rhombohedral MgMn2SnO6 (No. 146) (600 K) was studied in r²SCAN+U, where its lattice heat conductivity equals 3.8 W/m-K, its isotope-pure lattice thermal conductivity (LTC) equals 3.8 W/m-K, its lattice thermal conductivity κ_L for 100 nm grains equals 2.8 W/m-K, its lattice thermal diffusivity equals 1.1 mm²/s, its C_V per unit volume equals 3.55 MJ/(m³ K) and its specific-heat-weighted anharmonic phonon linewidth in percent of frequency equals 3.4.

marcasite-type RuP2 (300 K) was studied in r2SCAN, where its lattice heat conductivity equals 40 W/m-K, its isotope-pure lattice thermal conductivity (LTC) equals 44 W/m-K, its lattice thermal conductivity κ_L for 100 nm grains equals 21 W/m-K, its lattice thermal diffusivity equals 17 mm²/s, its C_V per unit volume equals 2.35 MJ/(m³ K) and its specific-heat-weighted anharmonic phonon linewidth in percent of frequency equals 0.37.

orthorhombic SbSeI (No. 62) (300 K) was studied in r²SCAN+rVV10, where its lattice heat conductivity equals 1.3 W/m-K, its isotope-pure lattice thermal conductivity (LTC) equals 1.3 W/m-K, its lattice thermal conductivity κ_L for 100 nm grains equals 1.1 W/m-K, its lattice thermal diffusivity equals 1.0 mm²/s, its C_V per unit volume equals 1.26 MJ/(m³ K) and its specific-heat-weighted anharmonic phonon linewidth in percent of frequency equals 2.9.

Within r2SCAN, skutterudite Sn3Ir2Se3 (R-3) (at 600 K) is found to have a lattice heat conductivity of 3.7 W/m-K, an isotope-pure lattice thermal conductivity (LTC) of 3.8 W/m-K, a lattice thermal conductivity κ_L for 100 nm grains of 2.1 W/m-K, a lattice thermal diffusivity of 2.1 mm²/s, a C_V per unit volume of 1.78 MJ/(m³ K) and a specific-heat-weighted anharmonic phonon linewidth in percent of frequency of 1.1.

SrCaY4S8 (R3m) (at 600 K) was studied in r²SCAN+rVV10, where its lattice heat conductivity equals 2.1 W/m-K, its isotope-pure lattice thermal conductivity (LTC) equals 2.1 W/m-K, its lattice thermal conductivity κ_L for 100 nm grains equals 1.5 W/m-K, its lattice thermal diffusivity equals 1.4 mm²/s, its C_V per unit volume equals 1.48 MJ/(m³ K) and its specific-heat-weighted anharmonic phonon linewidth in percent of frequency equals 3.0.

Within r2SCAN, orthorhombic AlCrS3 (No. 62) (300 K) is found to have a lattice heat conductivity of 23 W/m-K, an isotope-pure lattice thermal conductivity (LTC) of 23 W/m-K, a lattice thermal conductivity κ_L for 100 nm grains of 11 W/m-K, a lattice thermal diffusivity of 14 mm²/s, a C_V per unit volume of 1.71 MJ/(m³ K) and a specific-heat-weighted anharmonic phonon linewidth in percent of frequency of 0.45.

Within r2SCAN, Sr2BiIn3O8 (R3m) (at 600 K) is found to have a lattice thermal conductivity along the a axis of 2.5 W/m-K, a lattice thermal conductivity κ_l in the b direction of 2.5 W/m-K and a lattice part of the thermal conductivity along c of 2.0 W/m-K.

tetragonal YAcO2Se (No. 99) (600 K) was studied in r2SCAN, where its lattice heat conductivity equals 6.4 W/m-K, its isotope-pure lattice thermal conductivity (LTC) equals 6.4 W/m-K, its lattice thermal conductivity κ_L for 100 nm grains equals 4.2 W/m-K, its lattice thermal diffusivity equals 3.6 mm²/s, its C_V per unit volume equals 1.76 MJ/(m³ K) and its specific-heat-weighted anharmonic phonon linewidth in percent of frequency equals 3.0.

Cr(SeO3)F (P-1) (at 600 K) was studied in r²SCAN+U, where its lattice heat conductivity equals 4.2 W/m-K, its isotope-pure lattice thermal conductivity (LTC) equals 4.2 W/m-K, its lattice thermal conductivity κ_L for 100 nm grains equals 3.3 W/m-K, its lattice thermal diffusivity equals 1.4 mm²/s, its C_V per unit volume equals 3.11 MJ/(m³ K) and its specific-heat-weighted anharmonic phonon linewidth in percent of frequency equals 3.6.

Within r²SCAN+rVV10, rhombohedral Cs2LiScCl6 (No. 166) (300 K) is found to have a lattice heat conductivity of 0.69 W/m-K, an isotope-pure lattice thermal conductivity (LTC) of 0.69 W/m-K, a lattice thermal conductivity κ_L for 100 nm grains of 0.61 W/m-K, a lattice thermal diffusivity of 0.47 mm²/s, a C_V per unit volume of 1.46 MJ/(m³ K) and a specific-heat-weighted anharmonic phonon linewidth in percent of frequency of 7.4.

Ag2SnSiTe4 (Fmm2) (at 300 K) was studied in r²SCAN+rVV10, where its lattice heat conductivity equals 0.53 W/m-K, its isotope-pure lattice thermal conductivity (LTC) equals 0.53 W/m-K, its lattice thermal conductivity κ_L for 100 nm grains equals 0.46 W/m-K, its lattice thermal diffusivity equals 0.41 mm²/s, its C_V per unit volume equals 1.28 MJ/(m³ K) and its specific-heat-weighted anharmonic phonon linewidth in percent of frequency equals 6.4.

Within r²SCAN+rVV10, Ba2TeS (P63/mmc) (at 600 K) is found to have a lattice heat conductivity of 1.3 W/m-K, an isotope-pure lattice thermal conductivity (LTC) of 1.3 W/m-K, a lattice thermal conductivity κ_L for 100 nm grains of 1.0 W/m-K, a lattice thermal diffusivity of 1.2 mm²/s, a C_V per unit volume of 1.09 MJ/(m³ K) and a specific-heat-weighted anharmonic phonon linewidth in percent of frequency of 4.7.

tetragonal In2SeS2 (No. 109) (300 K) was studied in r²SCAN+rVV10, where its lattice heat conductivity equals 1.5 W/m-K, its isotope-pure lattice thermal conductivity (LTC) equals 1.6 W/m-K, its lattice thermal conductivity κ_L for 100 nm grains equals 1.0 W/m-K, its lattice thermal diffusivity equals 1.2 mm²/s, its C_V per unit volume equals 1.27 MJ/(m³ K) and its specific-heat-weighted anharmonic phonon linewidth in percent of frequency equals 2.7.

Within r²SCAN+rVV10, cubic In4AsP3 (No. 215) (300 K) is found to have a lattice heat conductivity of 42 W/m-K, an isotope-pure lattice thermal conductivity (LTC) of 42 W/m-K, a lattice thermal conductivity κ_L for 100 nm grains of 9.0 W/m-K, a lattice thermal diffusivity of 29 mm²/s, a C_V per unit volume of 1.45 MJ/(m³ K) and a specific-heat-weighted anharmonic phonon linewidth in percent of frequency of 0.63.

Within r2SCAN, tetragonal Cu2BeGeS4 (No. 121) (600 K) is found to have a lattice heat conductivity of 4.0 W/m-K, an isotope-pure lattice thermal conductivity (LTC) of 4.0 W/m-K, a lattice thermal conductivity κ_L for 100 nm grains of 2.4 W/m-K, a lattice thermal diffusivity of 1.7 mm²/s, a C_V per unit volume of 2.32 MJ/(m³ K) and a specific-heat-weighted anharmonic phonon linewidth in percent of frequency of 4.8.

monoclinic KBiO2 (No. 15) (300 K) was studied in r2SCAN, where its lattice heat conductivity equals 2.4 W/m-K, its isotope-pure lattice thermal conductivity (LTC) equals 2.4 W/m-K, its lattice thermal conductivity κ_L for 100 nm grains equals 1.7 W/m-K, its lattice thermal diffusivity equals 1.2 mm²/s, its C_V per unit volume equals 1.89 MJ/(m³ K) and its specific-heat-weighted anharmonic phonon linewidth in percent of frequency equals 4.2.

Within r²SCAN+rVV10, tetragonal Mg2GeSe4 (No. 121) (300 K) is found to have a lattice heat conductivity of 4.0 W/m-K, an isotope-pure lattice thermal conductivity (LTC) of 4.1 W/m-K, a lattice thermal conductivity κ_L for 100 nm grains of 2.7 W/m-K, a lattice thermal diffusivity of 2.8 mm²/s, a C_V per unit volume of 1.42 MJ/(m³ K) and a specific-heat-weighted anharmonic phonon linewidth in percent of frequency of 1.2.

Nd2O2Te (I4/mmm) (at 300 K) was studied in r2SCAN, where its lattice thermal conductivity along the a axis equals 9.0 W/m-K, its lattice thermal conductivity κ_l in the b direction equals 9.0 W/m-K and its lattice part of the thermal conductivity along c equals 3.1 W/m-K.

Within r2SCAN, trigonal BaRhIrO6 (No. 149) (300 K) is found to have a lattice heat conductivity of 4.3 W/m-K, an isotope-pure lattice thermal conductivity (LTC) of 4.3 W/m-K, a lattice thermal conductivity κ_L for 100 nm grains of 3.5 W/m-K, a lattice thermal diffusivity of 2.0 mm²/s, a C_V per unit volume of 2.14 MJ/(m³ K) and a specific-heat-weighted anharmonic phonon linewidth in percent of frequency of 1.7.

rhombohedral MgCo2SbO6 (No. 146) (600 K) was studied in r²SCAN+U, where its lattice heat conductivity equals 6.3 W/m-K, its isotope-pure lattice thermal conductivity (LTC) equals 6.3 W/m-K, its lattice thermal conductivity κ_L for 100 nm grains equals 4.3 W/m-K, its lattice thermal diffusivity equals 1.7 mm²/s, its C_V per unit volume equals 3.68 MJ/(m³ K) and its specific-heat-weighted anharmonic phonon linewidth in percent of frequency equals 2.5.

Within r2SCAN, trigonal LaPtSbO6 (No. 149) (600 K) is found to have a lattice thermal conductivity along the a axis of 4.9 W/m-K, a lattice thermal conductivity κ_l in the b direction of 4.9 W/m-K and a lattice part of the thermal conductivity along c of 3.0 W/m-K.

cubic PdP2 (No. 205) (600 K) was studied in r2SCAN, where its lattice heat conductivity equals 21 W/m-K, its isotope-pure lattice thermal conductivity (LTC) equals 21 W/m-K, its lattice thermal conductivity κ_L for 100 nm grains equals 11 W/m-K, its lattice thermal diffusivity equals 8.2 mm²/s, its C_V per unit volume equals 2.51 MJ/(m³ K) and its specific-heat-weighted anharmonic phonon linewidth in percent of frequency equals 0.67.

monoclinic AgIrCl6 (No. 5) (300 K) was studied in r²SCAN+rVV10, where its lattice thermal conductivity along the a axis equals 1.4 W/m-K, its lattice thermal conductivity κ_l in the b direction equals 1.3 W/m-K and its lattice part of the thermal conductivity along c equals 0.68 W/m-K.

Within r2SCAN, mullite-type Bi2Ga2Al2O9 (600 K) is found to have a lattice heat conductivity of 3.3 W/m-K, an isotope-pure lattice thermal conductivity (LTC) of 3.3 W/m-K, a lattice thermal conductivity κ_L for 100 nm grains of 2.5 W/m-K, a lattice thermal diffusivity of 1.1 mm²/s, a C_V per unit volume of 3.01 MJ/(m³ K) and a specific-heat-weighted anharmonic phonon linewidth in percent of frequency of 3.7.